{"formula": "Cd3HgZn3Te7", "sg": "R3m", "case": "V substituting for Zn (site 1 of 3), 1 in 9", "xc": "Hartree-Fock", "total magnetization of the cell [μ_B]": 3, "largest local magnetic moment (spin contribution) [μ_B]": 2.758}